Simulation summary

Task: estimate the PBEsol result for diffusion of the Al self-interstitial in bulk NiAl (remark: the same calculation in r2SCAN missed its lab check; the defect's lowest form includes an antisite, and might come apart).
Answer: migration energy barrier 0.33 eV

Task: estimate the transition-state theory on r²SCAN+rVV10 result for the reaction [I]* + HfCp(NMe2)3 → NMe2* + [I]Hf(C5H5)(NMe2)2 (HfCp(NMe2)3 = (cyclopentadienyl)tris(dimethylamido)hafnium) at a full inhibitor layer of iodoethane (bound by EtI → C2H4* + I* + ½ H2; 2.5 per nm²) on clean (0001) surface of ruthenium (surface cell area 1.57 nm², p = 10 Pa) (remark: not checked against measurements; from a constrained structure, not a true saddle; with estimated vibrations).
Answer: log10 of the frequency factor for reaction of the adsorbed molecule in s⁻¹ at 250 °C 8.4 and log10 of the rate constant from the adsorbed state in s⁻¹ at 250 °C -13.4

Q: What does HSE06 on r²SCAN+rVV10 geometries give for SrHfO3 with the perovskite structure (orthorhombic Pnma film, (110) epitaxy, isotropic in-plane strain -2%) (remark: not checked against measurements)?
A: The calculated energy gap is 5.97 eV.

Q: What does r2SCAN give for interstitially incorporated Y in amorphous Al2O3 (charge state +3, EF at midgap, averaged over the lowest-energy site of each cell) (remark: not checked against measurements; a learned potential made the glass; the glass settled further in some cells)?
A: The E_sol vs. bulk Y is -3.71 eV and the E_sol (ref. free Y atom) is -7.82 eV.

Task: estimate the r2SCAN result for the polar o-phase of ZrO2 (Pca2_1) with Si substituting 3.12% of the cations and 1.56% of the O sites left vacant without charge compensation (0 GPa, one Zr31SiO63 quasirandom supercell, spatially uniform +P to −P switching, tetragonal pathway) (remark: not checked against measurements).
Answer: switching barrier Eb 19.6 meV per formula unit, energy offset of the reversed-polarization state from the starting state, without dopant migration 12.3 meV per formula unit and spontaneous polarization Ps (half the switched charge along c) 47.3 μC cm⁻²

Q: What does RPBE//rev-vdW-DF2 give for a layer of CH3O adsorbed on the (001) face of beta-Mo2N terminated by both molybdenum and nitrogen (1.08 nm² surface supercell) (remark: not checked against measurements)?
A: The mean formation energy per adsorbate at 9.3 per nm², referenced to CH4(g), H2O(g) and H2(g) is 1.02 eV and the mean formation energy per adsorbate at 11.1 per nm², referenced to CH4(g), H2O(g) and H2(g) is 1.43 eV.

Task: estimate the RPBE//rev-vdW-DF2 result for adsorbed CH3C on the Ni-terminated (100) surface of δ-Ni2Si (axis convention b < a < c) (remark: the same calculation in rev-vdW-DF2 missed its lab check).
Answer: formation energy referenced to gas-phase CH4 and H2 2.81 eV

Q: What does r²SCAN on r²SCAN+rVV10 geometries give for a surface O atom (bonded to 2 Si; 2.7 Å below the surface's top heavy atom; one of 14 alike) of amorphous SiO2 with 4.1 F per nm² (remark: one small patch, and a learned potential made the glass; the surface is metastable, as it has a lower form)?
A: The net Bader charge of the oxygen atom in the ground state is -1.63 e, the q_Bader(O) with the core hole (hole charge included) is -0.91 e and the full span of initial-state O 1s XPS shifts within the set of like atoms (highest − lowest) is 0.40 eV.

Task: estimate the ωB97M-V/SMD//B3LYP-D4 result for the intermediate in the aqueous cleavage of the Si-O bond of Si(OSiH3)3-OH (a cluster model of SiO2) by H3PO4 with H3O⁺ (3 further explicit waters, etchant at 1 mol/L, its parts already together, associative path; at this point: adduct).
Answer: Wiberg bond index of the Si–O bond to the leaving group 0.35, intrinsic atomic orbital partial charge on the central silicon atom 1.88 e and leaving O atom charge (IAO) -0.69 e

Task: estimate the ωB97M-V//ωB97X-D3(BJ) result for the gas-phase dissociation SnHMe2⁻ → SnMe2 + H⁻ (remark: not checked against measurements).
Answer: 0 K dissociation energy 2.79 eV

Task: estimate the ωB97X-D3(BJ) result for gaseous AlMe2(StBu) (name: (tert-butanethiolato)dimethylaluminium).
Answer: zero-point vibrational energy 5.352 eV

Q: What does ωB97X-D3(BJ) give for the transition state of the gas-phase reaction Hf(CH3)2Cp2 + cyclo[NHSiH2NHSiH2] → Hf(cyclo[NSiH2NHSiH2])(CH3)2Cp + CpH (singlet path; second reactant: a molecular model of a silazane ring of two Si; surface modeled: silicon nitride)?
A: The length of the developing hydrogen–carbon bond is 1.34 Å and the Mayer bond order (MBO) of the H–C bond being formed is 0.57.

Q: What does RPBE + transition-state theory with r²SCAN vibrations give for Ti_ads on Si-terminated C49-TiSi2(021) (ideal bulk-truncated surface) (remark: the same calculation in r2SCAN missed its lab check on pure metals' adatoms; a lower path may exist; uses lower magnetic states in which it wasn't relaxed; another, rearranged cut of this plane is lower; this ideal face wouldn't be stable in equilibrium)?
A: The log10 D of the defect itself, not weighted by its concentration, in cm²/s at 300 °C across [100] is -15.5, the log10 of the surface mass-transport diffusivity δD (cm³/s) at 100 °C across [100], stoichiometric crystal is -48.4, the log10 of the surface mass-transport diffusivity δD (cm³/s) at 300 °C across [100], stoichiometric crystal is -34.6 and the log10 of the surface mass-transport diffusivity δD (cm³/s) at 400 °C across [100], stoichiometric crystal is -30.8.

Task: estimate the transition-state theory with Eckart tunneling on PW6B95-D3(BJ)//ωB97X-D3(BJ) result for the gas-phase oxygen transfer Rh(acac)(CO) + N2O → RhO(acac)(CO) + N2 (acac: acetylacetonate) (remark: the same calculation in ωB97M-V missed its lab check on rates; spin-contaminated; needs a change of spin, so may be far slower).
Answer: log10 of the HPL rate coefficient (cm³ molecule⁻¹ s⁻¹) on the singlet PES at 100 °C -21.0, log10 of the HPL rate coefficient (cm³ molecule⁻¹ s⁻¹) on the singlet PES at 200 °C -19.5, log10 of the HPL rate coefficient (cm³ molecule⁻¹ s⁻¹) on the singlet PES at 300 °C -18.4 and log10 of the HPL rate coefficient (cm³ molecule⁻¹ s⁻¹) on the singlet PES at 400 °C -17.6

Task: estimate the ωB97M-V/C-PCM//B3LYP-D4 result for the aqueous cleavage of the Si-N bond of Si(OH)3-NHCH3 (a cluster model of SiCN) by water (3 further explicit waters, in pure water, associative path) (remark: this method missed its lab check; ωB97M-V's Si-N barriers are far below those from measured etch rates).
Answer: activation free energy at 25 °C (largest rise from the reactants or any earlier minimum) 52.4 kJ mol⁻¹ and log10 of the per-bond transition state theory rate in s⁻¹ at 25 °C in pure H2O 3.6

Task: estimate the B3LYP-D4/C-PCM result for the first transition state in the aqueous cleavage of the Si-C bond of SiF3-CH2CH2SiH3 (a cluster model of SiC or SiCO) by water (3 further explicit waters, in pure water, associative path; at this point: Si-O forms and 2 H transfers).
Answer: length of the Si–C bond to the leaving group 1.877 Å, abs(ν_imag) 483 1/cm, r(Si–O, forming) 1.805 Å and attack angle relative to the bond to the leaving group 92 °

Q: What does optB88-vdW//rev-vdW-DF2 give for the (111) NiSi surface (Pnma) (outer planes as cut: Ni/Ni/Si/Ni at depths of 0.0/0.3/1.0/1.2 Å, axes: 5.2 × 3.4 × 5.6 Å) (remark: not checked against measurements)?
A: The work function Φ is 4.72 eV.
Measurements on NiSi (Pnma) find a work function of 4.82 eV.

Task: estimate the LAK on r²SCAN geometries result for a Zn atom (bonded to 4 O; 3.14 Å from the defect) at interstitial H (charge -1; as H on metal; nearest metals Zn at 1.6 Å, Zn at 1.7 Å, Ga at 3.0 Å, In at 3.1 Å and Zn at 3.1 Å) in a-InGaZnO4 (low density, 5.24 g/cc) (remark: such values missed their lab check; a learned potential made the glass; usually not the lowest form at this charge; includes a lasting rearrangement of the glass).
Answer: ⁶⁷Zn quadrupole coupling constant (C_Q) -16.6 MHz

Task: estimate the ωB97M-V//ωB97X-D3(BJ) result for gaseous SiH3(OiPr) (name: isopropoxysilane).
Answer: E(cation//cation) − E(cation//neutral) -0.50 eV

Q: What does ωB97M-V//r²SCAN+rVV10 give for methoxo(methyl)bis(methylcyclopentadienyl)hafnium adsorbed on a full inhibitor layer of trimethoxy(propyl)silane (bound by Si(nPr)(OMe)3 + H* → SiC5H13O2* + CH4O; 2.5 per nm²) on amorphous HfO2 with 6.7 OH per nm² (1.19 nm² cell) (remark: not checked against measurements; one patch of a glass that a learned potential made)?
A: The molecular ΔE_ads (negative for binding) is -0.98 eV.

Task: estimate the B2GP-PLYP-D3(BJ)//ωB97X-D3(BJ) result for the dissociation of an isolated SiH2F2 molecule into SiHF2 and H⁻ upon capture of a free electron (remark: not checked against measurements).
Answer: thermochemical onset at 0 K 3.49 eV

Q: What does r²SCAN+rVV10 give for the reaction H2(g) + CH3* → H* + CH4(g) (exchange with a surface group; the molecule's H atom bonds to the surface group's C atom, and the rest of the molecule stays on the surface) at a surface Ga atom on (0001) surface of GaN, hydrogen-terminated away from the reaction site (3/4 ML H, with an H-terminated Ga neighbour, 1.05 nm² supercell)?
A: The d(H–C) at the TS (bond formed) is 1.47 Å, the TS bond length of the H–H bond that is cleaved is 0.99 Å, the R(Ga-C) in the transition-state geometry, bond broken is 2.12 Å and the lower bound on the imaginary frequency of the transition state is 950 1/cm.

Task: estimate the ωB97M-V//ωB97X-D3(BJ) result for gaseous Ti(OtBu)2 (name: bis(tert-butoxo)titanium) (remark: not checked against measurements).
Answer: IP_vert 6.32 eV, adiabatic ionisation energy 6.08 eV, vertical first electron affinity 0.59 eV, AEA 0.69 eV and VDE of the anion 0.69 eV

Task: estimate the r²SCAN-D4//ωB97X-D3(BJ) result for electron ionization of gaseous Co(CO)(NO)(PF3) with neutral loss of Co(CO)(NO) to leave PF3⁺ and 2 free electrons (remark: not checked against measurements).
Answer: thermochemical onset at 0 K 12.68 eV